Task: estimate the HSE06 result for Cu_Mo defect in a free-standing 2H-MoTe2 monolayer (remark: such sites, shapes and spins missed their lab check).
Answer: distance from Cu to the nearest Te atom, charge state q = +2 2.62 Å, Cu Bader charge, charge state +2 0.08 e, distance from Cu to the nearest Te atom, charge state q = +1 2.54 Å, Cu Bader charge, charge state +1 0.15 e, distance from Cu to the nearest Te atom, charge state q = 0 2.52 Å and Cu Bader charge, charge state 0 0.13 e

Q: What does HSE06 give for a copper-on-zinc substitution (Cu_{Zn}) in zinc-blende ZnTe?
A: The shortest Cu–Te separation, defect charge 0 is 2.57 Å, the off-center displacement of Cu (charge state 0) is 0.01 Å, the shortest Cu–Te separation, defect charge -1 is 2.56 Å and the off-center displacement of Cu (charge state -1) is 0.01 Å.